Calculated properties

antipolar orthorhombic (Pbca) Hf0.5Zr0.5O2 with Co on 3.12% of the cation sites and compensating vacancies on 1.56% of the O sites, stress-free, one quasi-random Zr16Hf15CoO63 cell; DFT-LDA (remark: not checked against measurements); min(apc, bpc, cpc) 4.964 Å; middle pseudocubic lattice parameter 5.024 Å; maximum pseudocubic lattice parameter 5.187 Å
gallium and tantalum co-doped o-Hf0.5Zr0.5O2 (Pbcn), dopant contents 12.5% Ga and 12.5% Ta of cation sites, fully relaxed, single Hf12Zr12Ga4Ta4O64 SQS; r²SCAN (remark: not checked against measurements); min(apc, bpc, cpc) 4.879 Å; middle pseudocubic lattice parameter 5.158 Å; maximum pseudocubic lattice parameter 5.692 Å
m-HfO2 (space group P21/c) with substitutional La at 3.12% of cation sites and F at 1.56% of anion sites, fully relaxed, single Hf31LaO63F SQS; GGA-PBEsol (remark: not checked against measurements); min(apc, bpc, cpc) 5.122 Å; middle pseudocubic lattice parameter 5.193 Å; maximum pseudocubic lattice parameter 5.287 Å
monoclinic (P21/c) ZrO2 with Y on 3.12% and Ga on 3.12% of cation sites and compensating vacancies on 1.56% of O sites, fully relaxed, single Zr30YGaO63 SQS; DFT-LDA (remark: not checked against measurements); min(apc, bpc, cpc) 5.095 Å; middle pseudocubic lattice parameter 5.171 Å; maximum pseudocubic lattice parameter 5.251 Å
titanium-doped Hf0.5Zr0.5O2, antipolar orthorhombic phase (Pbca), dopant concentration 6.25% of cation sites, lattice-matched to the polar phase's (111) plane under -3% biaxial strain, own minimum-energy orientation, cation disorder from a single Hf15Zr15Ti2O64 SQS; DFT-LDA (remark: not checked against measurements); min(apc, bpc, cpc) 4.909 Å; middle pseudocubic lattice parameter 4.944 Å; maximum pseudocubic lattice parameter 5.120 Å
W-doped m-Hf0.5Zr0.5O2 (space group P21/c), 6.25% W and 3.12% charge-compensating vacancies on the cation sites, fully relaxed, single Zr15Hf14W2O64 SQS; r²SCAN (remark: not checked against measurements); min(apc, bpc, cpc) 5.129 Å; middle pseudocubic lattice parameter 5.178 Å; maximum pseudocubic lattice parameter 5.314 Å
antipolar orthorhombic (Pbca) Hf0.5Zr0.5O2 with Sc on 6.25% of the cation sites and compensating vacancies on 1.56% of the O sites, clamped to the polar phase's (111) plane at -3% biaxial strain, in its own lowest orientation, one quasi-random Hf15Zr15Sc2O63 cell; GGA-PBEsol (remark: not checked against measurements); min(apc, bpc, cpc) 4.964 Å; middle pseudocubic lattice parameter 5.016 Å; maximum pseudocubic lattice parameter 5.166 Å
antipolar orthorhombic (Pbca) HfO2 with Si on 6.25% of the cation sites, clamped to the polar phase's (111) plane at +3% biaxial strain, in its own lowest orientation, one quasi-random Hf30Si2O64 cell; r²SCAN+rVV10 (remark: not checked against measurements); min(apc, bpc, cpc) 5.062 Å; middle pseudocubic lattice parameter 5.095 Å; maximum pseudocubic lattice parameter 5.255 Å